formula, space group, functional, result
C13H15O4P, P2_1, r²SCAN+rVV10, mean Bader atomic volume of carbon 10.2 Å^3; mean Bader atomic volume of hydrogen 5.8 Å^3; mean Bader atomic volume of phosphorus 3.6 Å^3; mean Bader atomic volume of oxygen 16.8 Å^3
K3Pb2NbS6, C2/m, r²SCAN+rVV10, electron effective mass m* 3.50 m0
B13C2, R-3m, DFT (r2SCAN), electron occupation of the 2p subshell per boron atom 2.3; electron occupation of the 2p subshell per carbon atom 3.4; occupied C 2p band center relative to the Fermi level -4.12 eV
C14H19BF2O3, P-1, hybrid DFT (HSE06), calculated Eg^dir 4.47 eV; calculated energy gap including spin-orbit interaction 4.47 eV
KSF5, Pnma, DFT (r2SCAN), E above hull 0.0 meV/atom; E_coh per atom 3.30 eV per atom; ρ_calc 2.64 g/cm³
NpU2Tl3S6, C2/m, r²SCAN+rVV10, heat of formation -1.4 eV per atom
WIn2BiO8, Cmmm, DFT (r2SCAN), V/N 13 A^3/atom
CaPt3Ge2, C2/m, DFT (r2SCAN), calculated energy gap including spin-orbit interaction 0.00 eV
GaFe5, Cmmm, DFT (r2SCAN), free-carrier plasma frequency 5.46 eV; root mean square (RMS) electron velocity on the Fermi surface 5.22 ×10⁵ m/s; λ × ρ0 10.9 ×10⁻¹⁶ Ω m²; minimum plasma frequency 5.30 eV; largest principal plasma frequency 5.72 eV; resistivity × MFP along the best axis 8.78 ×10⁻¹⁶ Ω m²
Pt2AuZn2, P4/mbm, DFT (r2SCAN), electric field gradient Vzz at Zn -5.26 ×10²¹ V/m²; EFG asymmetry (Zn) 0.81; absolute value of the nuclear quadrupole coupling constant of zinc 15.5 MHz; highest nuclear quadrupole resonance frequency of zinc 4.24 MHz
Zn8Cu2Ir, Immm, DFT (r2SCAN), free-carrier plasma frequency 5.59 eV; root mean square (RMS) electron velocity on the Fermi surface 8.18 ×10⁵ m/s; λ × ρ0 13.5 ×10⁻¹⁶ Ω m²; minimum plasma frequency 4.40 eV; largest principal plasma frequency 6.51 eV; resistivity × MFP along the best axis 10.9 ×10⁻¹⁶ Ω m²
Co3Er2Si5, C2/c, DFT (r2SCAN), orbital-resolved DOS at EF for Er 5d (eV⁻¹ per Er atom) 0.36; orbital-resolved DOS at EF for Co 3d (eV⁻¹ per Co atom) 0.62; orbital-resolved DOS at EF for Si 3p (eV⁻¹ per Si atom) 0.17
cadmium chlorapatite (Cd5P3O12Cl), -, DFT (r2SCAN), "Eg (r2SCAN, no SOC) 3.00 eV"
SnRuY2Si, C2/m, DFT (r2SCAN), free-carrier plasma energy without interband screening 2.22 eV; minimum Drude plasma frequency over polarization directions 1.71 eV; lowest plasmon energy ħω_pl 15.53 eV; solar absorptivity of the opaque material 53 %; visible transmittance T_vis at a film thickness of 10 nm 29 %; hyperbolic bandwidth 0.00 eV
GaMoSc, Imma, DFT (r2SCAN), electric field gradient Vzz at Sc -1.39 ×10²¹ V/m²; EFG asymmetry (Sc) 0.08; absolute value of the nuclear quadrupole coupling constant of scandium 7.38 MHz; highest nuclear quadrupole resonance frequency of scandium 1.58 MHz; electric field gradient Vzz at Mo 7.03 ×10²¹ V/m²; EFG asymmetry (Mo) 0.20
Sr2TaNbO6, Fm-3m, DFT (r2SCAN), color coordinate L* 53; color coordinate a* 45; CIELAB b* 37; CIELAB chroma C* 58
Zr3RuB7, Cmcm, DFT (r2SCAN), "resistivity × MFP, worst axis 21.1 ×10⁻¹⁶ Ω m²"
SrLa2RhO6, P21/c, DFT (r2SCAN), E above hull 68 meV/atom; E_coh per atom 5.93 eV per atom; ρ_calc 6.46 g/cm³
InPd4Sr2As3, P-4m2, DFT (r2SCAN), Im ε_inter at ħω = 3 eV 5.1; Im ε_inter at ħω = 5 eV 6.7
Pt6SrP2, Pa-3, DFT (r2SCAN), free-carrier plasma energy without interband screening 1.94 eV; lowest plasmon energy ħω_pl 23.30 eV; Q_LSP (−ε′/ε″) at 633 nm 0.07; solar absorptivity of the opaque material 45 %; visible transmittance T_vis at a film thickness of 10 nm 27 %; mean imaginary dielectric constant ε₂ due to interband transitions at wavelengths of 800 to 2500 nm 39
FrHBr2, C2/c, r²SCAN+rVV10, H–Br nearest-neighbor distance 1.71 angstrom; Fr–Br nearest-neighbor distance 3.65 angstrom
PbBaCs2Sb2, Pmc2_1, r²SCAN+rVV10, E above hull 0.0 meV/atom; E_coh per atom 2.85 eV per atom; ρ_calc 5.58 g/cm³; heat of formation with spin-orbit effects included -0.766 eV per atom
MnSr2N2, C2/m, DFT (r2SCAN), ratio of bulk to shear moduli (K/G) 1.79; longitudinal wave velocity 4.96 km/s; transverse elastic wave velocity vt 2.80 km/s; average speed of sound 3.12 km/s; T_Debye 353 K; κ_min 0.85 W/m-K
Cu5Pd6Y, Cmmm, DFT (r2SCAN), real part of the dielectric function at 633 nm -0.35; imaginary part of the dielectric constant at a wavelength of 633 nm 20
C4H8N12O6, P21/c, r²SCAN+rVV10 shifted to the HSE06 gap, energy at which direct absorption first reaches 1 per micrometre 3.16 eV; calculated energy difference ΔE (absorption onset minus band gap) 0.00 eV; energy at which direct absorption first reaches 10 per micrometre 3.32 eV; α_dir(589 nm) 0.00 per μm; maximum theoretical PV efficiency for a 0.5-micrometer-thick absorber (direct absorption only) 3.1 %
Ag2Ba2SbP, P-6m2, r²SCAN+rVV10, ab-plane hole mass 0.14 m0; hole effective mass along the c axis 1.1 m0
AuCdCsTe2, Cmme, r²SCAN+rVV10, energy offset between the first and second valence bands 0.04 eV
Zr2Ni2Ge, C2/c, DFT (r2SCAN), Im ε_inter at ħω = 0.5 eV 85; Im ε_inter at ħω = 0.75 eV 55; Im ε_inter at ħω = 1 eV 41; Im ε_inter at ħω = 1.25 eV 32; Im ε_inter at ħω = 1.5 eV 28; Im ε_inter at ħω = 2 eV 17
C12H14Cl2N2Zn, C2/c, r²SCAN+rVV10, calculated Eg^dir 4.26 eV
C12H12CoN4O4, C2/c, r²SCAN+rVV10, electric field gradient Vzz at Co -12.2 ×10²¹ V/m²; EFG asymmetry (Co) 0.56; absolute value of the nuclear quadrupole coupling constant of cobalt 124 MHz; highest nuclear quadrupole resonance frequency of cobalt 25.7 MHz
cubic CrKRb2F6, -, r²SCAN+U, "band gap pressure coefficient 32.1 meV/GPa; calculated V(dE_g/dV) -1.39 eV; calculated slope of the minimum direct gap vs. ln(V/V0) -1.39 eV; relative change in magnetic moment per unit volumetric strain, (dM/M)/(dV/V) 0.03; incompressibility K 43.1 GPa"
FeCu2SbO6, P1, r²SCAN+U, "band gap pressure coefficient -10.9 meV/GPa; calculated V(dE_g/dV) 1.89 eV; calculated slope of the minimum direct gap vs. ln(V/V0) 1.67 eV; relative change in magnetic moment per unit volumetric strain, (dM/M)/(dV/V) 0.07; incompressibility K 173 GPa"